First-principles data

Task: estimate the PBE result for Y2Ga2AlInN6 in P1 (P1 order with 57% unlike pairs).
Answer: energy relative to the P1 ordering with 71% unlike pairs 0.556 meV/atom